AlCl₂GaO₂ (Pmm2); r²SCAN+D3(BJ); lowest Γ-point phonon frequency excluding acoustic modes (imaginary reported as negative) 115.2 cm^-1